Computed values

According to r²SCAN, GaAlBaSe₄ in Ama2, no. 40 (-3% strain applied along the [001] axis) has a lattice constant a of 11.57 Å, a lattice constant b of 11.53 Å, a lattice constant c of 6.064 Å, a density of 4.513 g/cm³, a mean distance to the nearest neighbour of 2.531 Å and a shortest distance from Ga to its first shell of neighbours of 2.391 Å.
According to HSE06, HfPbO₃ in R3m, no. 160 (pressure: 15 GPa) has a lattice constant a of 5.694 Å, a lattice constant c of 6.986 Å, a density of 11.01 g/cm³, a mean distance to the nearest neighbour of 2.073 Å and a change in volume of -8.043 %.
According to HSE06, Hg₃NI₃ in Pm, no. 6 has a lattice constant a of 7.297 Å, a lattice constant b of 4.150 Å, a lattice constant c of 7.390 Å, a density of 7.399 g/cm³, a mean distance to the nearest neighbour of 2.454 Å and a β of the conventional cell of 92.02 °.
At the r²SCAN level, ZnCuTiMg in F-43m, no. 216 shows a lattice constant a of 6.222 Å, a density of 5.545 g/cm³, a mean distance to the nearest neighbour of 2.694 Å, a shortest distance from Zn to its first shell of neighbours of 2.694 Å and a longest distance from Zn to its first shell of neighbours of 2.694 Å.
At the r²SCAN level, Ca2HfZrSbP3 in Pm (-0.5% biaxial strain in the (001) plane) shows a lattice constant a of 6.796 Å, a lattice constant b of 3.897 Å, a lattice constant c of 7.207 Å, a density of 5.173 g/cm³, a mean distance to the nearest neighbour of 2.728 Å and a shortest distance from Hf to its first shell of neighbours of 2.611 Å.
At the r²SCAN level, Pt₅Ti in Cmmm, no. 65 shows a lattice constant a of 3.878 Å, a lattice constant b of 11.81 Å, a lattice constant c of 3.968 Å, a density of 18.70 g/cm³ and a mean distance to the nearest neighbour of 2.718 Å.
According to r²SCAN, AlIn₄As₃Sb₂ in R3m, no. 160 (+0.75% (0001) biaxial strain) has a lattice constant a of 4.416 Å, a lattice constant c of 53.75 Å, a density of 5.237 g/cm³, a mean distance to the nearest neighbour of 2.661 Å, a shortest distance from As to its first shell of neighbours of 2.633 Å and a longest distance from As to its first shell of neighbours of 2.684 Å.
According to PBEsol, Cd₂Rb₂F₄BrCl in I4mm, no. 107 (pressure: 2 GPa) has a lattice constant a of 6.243 Å, a lattice constant c of 10.69 Å, a density of 4.678 g/cm³, a mean distance to the nearest neighbour of 2.404 Å, a shortest distance from F to its first shell of neighbours of 2.220 Å and a longest distance from F to its first shell of neighbours of 2.228 Å.
According to r2SCAN+D3(BJ), 1T-TaSe₂ (-2% strain applied along the [1-100] axis) has a lattice constant a of 3.434 Å, a lattice constant c of 6.304 Å, a density of 8.640 g/cm³, a mean distance to the nearest neighbour of 2.579 Å, a shortest distance from Ta to its first shell of neighbours of 2.579 Å and a longest distance from Ta to its first shell of neighbours of 2.589 Å. Measurements on unstrained TaSe2 (1T, P-3m1) find a = 3.477, c = 6.272 Å and a density of 8.569 g/cm³.
According to HSE06, TlTeS in P1, no. 1 has a lattice constant a of 4.629 Å, a lattice constant b of 6.982 Å, a lattice constant c of 7.002 Å, a density of 6.129 g/cm³, a mean distance to the nearest neighbour of 2.663 Å and a mean distance from Tl to its 2 nearest neighbours of 3.081 Å.
According to r²SCAN, SnZnCu₂S₄ in I-4, no. 82 (+2.4% (001) biaxial strain) has a lattice constant a of 5.544 Å, a lattice constant c of 10.50 Å, a density of 4.523 g/cm³, a mean distance to the nearest neighbour of 2.338 Å, a shortest distance from S to its first shell of neighbours of 2.316 Å and a longest distance from S to its first shell of neighbours of 2.449 Å. Experiment gives unstrained SnZnCu2S4 (kesterite, I-4) a = 5.427, c = 10.848 Å (X-ray diffraction) and a density of 4.56 g/cm³.
At the r2SCAN+D3(BJ) level, Ga₂In₂S₃Se in R3m, no. 160 (+1% (0001) biaxial strain) shows a lattice constant a of 3.812 Å, a lattice constant c of 47.84 Å, a density of 4.504 g/cm³, a mean distance to the nearest neighbour of 2.465 Å, a shortest distance from In to its first shell of neighbours of 2.506 Å and a longest distance from In to its first shell of neighbours of 2.788 Å.